DFT results

We ran DFT (PBEsol) on MgCdSSe in P3m1 (remark: without LO-TO splitting) and found that its highest phonon wavenumber at q = 0 (without LO–TO splitting) is 331 cm⁻¹.